DFT results

HSE06 gives a Si dangling bond (backed by three Si, a centre of the Pb family) with As in place of the Si near the interface of structural model 3 of the Si(001)/SiO2 interface (in the silicon, 0.9 Å away from interface 1) (remark: one site in one model; not checked against measurements) a passivation reaction energy (negative if exothermic) exchanging atoms with grey As and Si (Fermi level at mid-gap of Si) of -1.54 eV.